Q: What does PBEsol give for In4NAs3 (space group Pmm2, #25)?
A: The density of states within about 0.2 eV of the Fermi energy is 0.051 states/eV per atom.

Task: estimate the rVV10 result for CdSnBi2 (space group P4/mmm, #123).
Answer: density of states within about 0.2 eV of the Fermi energy 0.601 states/eV per atom and average v_F 8.009 10⁵ m/s

Task: estimate the r2SCAN result for NiVO3 (space group R-3, #148).
Answer: density of states within about 0.2 eV of the Fermi energy 0.506 states/eV per atom, spin polarization around the Fermi energy 100 % and highest spin magnetic moment among all atomic sites 1.602 μ_B

Q: What does HSE06 give for Sc3Cu2Hg (space group P4/mmm, #123)?
A: The density of states within about 0.2 eV of the Fermi energy is 0.460 states/eV per atom.

Q: What does HSE06 give for Mn2Ni2Au (space group P4/mbm) (on the lattice of Ti2Ni2Au)?
A: The density of states within about 0.2 eV of the Fermi energy is 0.366 states/eV per atom, the spin polarization around the Fermi energy is -35.66 % and the highest spin magnetic moment among all atomic sites is 4.115 μ_B.

Q: What does PBEsol give for Ce2O2Cl5 (space group Cmmm) (-2.25% biaxial strain in the (010) plane, other dimensions held)?
A: The density of states within about 0.2 eV of the Fermi energy is 0.578 states/eV per atom, the E(ε) − E(0) is 12.33 meV atom⁻¹ and the average in-plane normal stress (+ tensile, − compressive) is -3.735 GPa.

Q: What does r2SCAN+rVV10 give for LaAs (space group Pm-3m)?
A: The density of states within about 0.2 eV of the Fermi energy is 0.300 states/eV per atom and the average v_F is 4.107 10⁵ m/s.

Q: What does WC+SOC give for ScPdGa (space group P-6m2)?
A: The density of states within about 0.2 eV of the Fermi energy is 0.592 states/eV per atom and the average v_F is 4.338 10⁵ m/s.

Task: estimate the r2SCAN result for Hf3Zr3PdSb2 (space group P-62m, #189).
Answer: density of states within about 0.2 eV of the Fermi energy 0.578 states/eV per atom

Task: estimate the optB86b-vdW result for Ta2Se3 (space group P21/m, #11) ((001) biaxial strain, ε = +3%).
Answer: density of states within about 0.2 eV of the Fermi energy 0.439 states/eV per atom

Q: What does LDA give for CaYZn2Ga2 (space group P-3m1)?
A: The density of states within about 0.2 eV of the Fermi energy is 0.421 states/eV per atom.

Task: estimate the r2SCAN result for CaLiGa3 (space group I-4m2, #119).
Answer: density of states within about 0.2 eV of the Fermi energy 0.327 states/eV per atom

Task: estimate the HSE12s+SOC result for LiZr4In (space group Cmmm).
Answer: density of states within about 0.2 eV of the Fermi energy 0.715 states/eV per atom

Task: estimate the optB88-vdW result for Ti4N5 (space group I4/m, #87) ([110], [001] shear strain component = +1.8%).
Answer: density of states within about 0.2 eV of the Fermi energy 0.240 states/eV per atom

Task: estimate the PBEsol result for Au6GaBi (space group Pmm2, #25).
Answer: density of states within about 0.2 eV of the Fermi energy 0.304 states/eV per atom

Q: What does r2SCAN give for Co2In3 (space group P-3m1, #164)?
A: The density of states within about 0.2 eV of the Fermi energy is 0.580 states/eV per atom, the spin polarization around the Fermi energy is -51.89 % and the highest spin magnetic moment among all atomic sites is 1.208 μ_B.

Task: estimate the HSE06 result for Mg7Zn (space group P-6m2) (-1% uniaxial strain along [1-100]) (remark: doubtful).
Answer: density of states within about 0.2 eV of the Fermi energy 0.318 states/eV per atom

Q: What does GFN1-xTB (tight binding) give for TiSe2 (space group P42/mnm) (remark: doubtful: it relaxed to a cell whose proportions differ from the given one's by over 8%)?
A: The density of states within about 0.2 eV of the Fermi energy is 1.525 states/eV per atom.

Q: What does r2SCAN give for W3Ni (space group Pm-3n, #223) (with the lattice vectors of Cr3Ni)?
A: The density of states within about 0.2 eV of the Fermi energy is 0.629 states/eV per atom and the highest spin magnetic moment among all atomic sites is 0.000 μ_B.

Task: estimate the r2SCAN result for Sc5Sb4Se (space group I4/m) (+0.75% uniaxial strain along [100]).
Answer: density of states within about 0.2 eV of the Fermi energy 0.262 states/eV per atom, E(ε) − E(0) 0.523 meV atom⁻¹ and σ_uniaxial (tensile > 0) 0.951 GPa

Task: estimate the MGGAC result for MnWP2 (space group P63/mmc, #194).
Answer: density of states within about 0.2 eV of the Fermi energy 0.389 states/eV per atom and highest spin magnetic moment among all atomic sites 2.504 μ_B

Q: What does r2SCAN+rVV10 give for TaRh (space group P21/m, #11)?
A: The density of states within about 0.2 eV of the Fermi energy is 0.612 states/eV per atom and the average v_F is 5.011 10⁵ m/s.

Q: What does HSE06 give for Nb4Ru5Ag (space group C2/m, #12)?
A: The density of states within about 0.2 eV of the Fermi energy is 0.373 states/eV per atom.

Task: estimate the HSE06 result for BaGeF (space group R-3m, #166).
Answer: density of states within about 0.2 eV of the Fermi energy 0.040 states/eV per atom

Task: estimate the PBEsol result for EuCoZn3 (space group Pm-3m, #221) (at 15 GPa).
Answer: density of states within about 0.2 eV of the Fermi energy 0.875 states/eV per atom, spin polarization around the Fermi energy 57.17 % and highest spin magnetic moment among all atomic sites 6.521 μ_B

Task: estimate the PBEsol result for Ba3Ag3AuIn2 (space group Cm, #8) ((100) biaxial strain, ε = +0.5%).
Answer: density of states within about 0.2 eV of the Fermi energy 0.663 states/eV per atom, E(ε) − E(0) 0.244 meV atom⁻¹ and average in-plane normal stress (+ tensile, − compressive) 0.333 GPa

Q: What does r2SCAN give for ScNiC2 (space group Amm2)?
A: The density of states within about 0.2 eV of the Fermi energy is 0.305 states/eV per atom, the average v_F is 3.350 10⁵ m/s, the G_H is 104.2 GPa, the Young's modulus (Voigt–Reuss–Hill average) is 262.6 GPa, the Hill-averaged Poisson ratio is 0.260 and the isotropic aggregate V_P is 8.006 km/s.

Q: What does r2SCAN give for UAuCu4 (space group F-43m) (+0.8% uniaxial strain along [001]) (remark: not the ground state)?
A: The density of states within about 0.2 eV of the Fermi energy is 1.052 states/eV per atom, the spin polarization around the Fermi energy is 53.34 % and the highest spin magnetic moment among all atomic sites is 2.241 μ_B.

Q: What does optB86b-vdW give for Ti3S4Te2 (space group C2/m, #12) (with the lattice vectors of Hf3S4Te2) (remark: doubtful: the average over energy may be far from the value at the Fermi level itself, and can even change the other way)?
A: The density of states within about 0.2 eV of the Fermi energy is 0.443 states/eV per atom.

Q: What does OFR2 give for Y4LuP5 (space group I4/m) (+3% biaxial strain in the (001) plane)?
A: The density of states within about 0.2 eV of the Fermi energy is 0.087 states/eV per atom, the E(ε) − E(0) is 26.14 meV atom⁻¹ and the average in-plane normal stress (+ tensile, − compressive) is 6.092 GPa.

Task: estimate the r2SCAN+SOC result for TaCu (space group Pm-3m, #221).
Answer: density of states within about 0.2 eV of the Fermi energy 0.349 states/eV per atom

Q: What does BEEF-vdW give for V5CuC2 (space group Immm, #71)?
A: The density of states within about 0.2 eV of the Fermi energy is 0.738 states/eV per atom.